Calculated properties

V_O with added S near the a-HfO2/a-In3GaZn2O8 interface, depth in a-HfO2 = 0.1 Å, relative to interface 1 | DFT-HSE06 (remark: one site in one model; shallow levels aren't counted; includes a wider rearrangement of the stack) | stable charge state at the a-In3GaZn2O8 VBM 4 e | charge state of lowest formation energy at the conduction band minimum of amorphous In3GaZn2O8 0.00 e
BCl3 adsorbed on α-cristobalite SiO2(101) with 4.9 F per nm², coverage 0.61 per nm², intact | RPBE-D3//r2SCAN+rVV10 (remark: not checked against measurements) | E_slab+ads − E_slab − E_ads,free -0.29 eV
Si(OSiH3)(NH2)2-NHSiH3 dissolved in water, initial state, bond at the dash not yet attacked | B3LYP-D4/C-PCM | d(Si–N) for the bond to the leaving group 1.722 Å
β-Si3N4(0001) terminated with 6.0 NH2 and 6.0 NH groups per nm², reaction N-SiH2I* + NH3 → N-SiH2(NH2)* + HI (co-reactant's ligand exchange; following N-H* + SiH2I2 → N-SiH2I* + HI; the grafted Si is bonded to one NH of the surface), surface cell area 1.50 nm² | r2SCAN+rVV10 | interatomic distance of the newly created Si-N bond in the reaction product 1.73 Å
Mg on Ta's site in amorphous Cu50Ta50, mean over sites | PBEsol on r2SCAN geometries (remark: not checked against measurements; a learned potential made the glass; only 1 site gave a value; sites were chosen for an easy hop of the host's atom) | defect-pair binding energy with a neighbouring V_Ta (positive: attractive, negative: repulsive) 0.75 eV | activation barrier for a jump into an adjacent vacant Ta site 0.09 eV
the transition state of the gas-phase reaction Ti(N(CH3)2)4 + Si(NH2)4 → Ti(NHSi(NH2)3)(N(CH3)2)3 + HN(CH3)2, singlet path; second reactant: a molecular model of an amino group; surface modeled: silicon nitride | ωB97X-D3(BJ) (remark: another of the model's groups binds in the highest saddle, which may lie too low) | length of the Ti-N bond being cleaved 2.24 Å | MBO(Ti–N) for the breaking bond 0.48 | length of the H-N bond being cleaved 1.23 Å | MBO(H–N) for the breaking bond 0.48 | incipient Ti–N bond distance 2.29 Å | Mayer bond order of the forming Ti-N bond 0.45
short-circuited TiN(111)/Al0.67Sc0.33N(0001)/TiN(111) capacitor with a wurtzite film and Ti-terminated electrodes, 8 cation planes thick, ordered alloy with zigzag chains of the rarer cation, rock-salt TiN strained to fit the film, abrupt single-domain model, with 1 N added for each outermost cation at its top interface, polarized toward the top interface | PBEsol with a finer k-mesh on r2SCAN+rVV10 geometries (remark: the same calculation in HSE06 missed its lab check; the electrode is strained by up to 5.6%) | Φn (P pointing away from the interface) 0.48 eV | electron Schottky barrier height with polarization pointing toward the interface 1.75 eV | hole Schottky barrier height with polarization pointing away from the interface 2.42 eV | p-type SBH (polarization into the interface) 1.14 eV
gaseous Pd(OH), name: hydroxopalladium | ωB97X-D3(BJ) | internuclear separation R(Pd–O) 1.948 Å
clean (110) facet of Mo, HfI4 adsorbed, 1.12 nm² surface unit cell | r2SCAN+rVV10 | energy change on adsorption of the intact molecule (negative if bound) -5.70 eV
otherwise H-covered 4H-SiC(000-1) with bilayer steps, reaction SiH3CH3(g) → SiH2CH3* + H* (dissociative adsorption; SiH2CH3 goes to the C atom and H to the Si atom) at an atom of a step's edge and a top atom bonded to it (bare Si and bare C), 2.62 nm² cell | transition-state theory on RPBE//r2SCAN+rVV10 (remark: r2SCAN+rVV10 missed its lab check on barriers) | log10 of the reaction rate per free site in s⁻¹ from the gas at 1 Torr and 1100 °C -0.3 | log10 of the reaction rate per free site in s⁻¹ from the gas at 1 Torr and 1350 °C 0.1 | log10 of the reaction rate per free site in s⁻¹ from the gas at 1 Torr and 1600 °C 0.3
gaseous WO2H2, name: dihydridodioxotungsten | r2SCAN-D4//ωB97X-D3(BJ) (remark: not checked against measurements) | vertical IE 11.63 eV | IP_ad 11.59 eV | vertical electron affinity 1.56 eV | adiabatic EA 1.90 eV | vertical detachment energy of the anion 2.50 eV
SOF3 + F⁻ channel of DEA to gaseous SOF4 | PBE0-D3(BJ)//ωB97X-D3(BJ) (remark: not checked against measurements) | thermodynamic threshold energy at 0 K 0.30 eV
(Al + P)-doped rutile TiO2 (8-f.u. cell, Ti sites substituted with 1 Al and 1 P), minimum-energy configuration among those examined, symmetry P1, at zero applied stress | DFT-PBEsol (remark: not checked against measurements) | lowest optical phonon frequency at q = 0 (24-atom cell, no non-analytic correction) 96 1/cm | highest optical phonon frequency at q = 0 (24-atom cell, no non-analytical correction) 1018 1/cm
Sc in place of Al at the 180° domain wall on (10-10) in wurtzite AlN, the zigzag inversion boundary IDB*, at +2% biaxial strain across the polar axis, charge 0, one defect per 93 Å² of wall | HSE06 on r2SCAN+rVV10 geometries (remark: not checked against measurements) | energy of attraction between the defect and the domain wall (negative if they repel) 0.133 eV | magnitude of ΔE between the domains on either side of the wall 0.000 eV
hydroxyl-covered MgO(111) bearing 13.1 bridge-bonded OH per nm², surface O atom (bonded to H, and to O of the adsorbate; donating an H bond to O; 1.4 Å above the adsorbate-free surface's top heavy atom) beside reacted atomic O (turned into HO2 (with OH from the slab, on Mg)), at a coverage of 1.09/nm² | r2SCAN on r2SCAN+rVV10 geometries (remark: other products may be lower; less sure, as electrons probably drifted into a level that the hole pulls down) | QTAIM charge of O in the presence of the core hole, including the hole's charge -0.50 e
adsorption layer of CHC on the (10-11) facet of epsilon-phase TaN with nitrogen termination, 1.12 nm² surface supercell | optB88-vdW//rev-vdW-DF2 (remark: not checked against measurements; at best metastable in rev-vdW-DF2) | average formation energy per adsorbate at a coverage of 8.9 nm⁻², relative to gas-phase CH4 and H2 3.31 eV | average formation energy per adsorbate at a coverage of 10.7 nm⁻², relative to gas-phase CH4 and H2 3.49 eV